Calculated properties

Compound & Space group & Functional & Br 4p PDOS per atom integrated over occupied states & Centre of gravity of the occupied Br 4p states with respect to the top of the valence band [eV] \\
\hline
C3H11Br3InNSi & P21/c & r²SCAN+rVV10 & 5.4 & -0.89 \\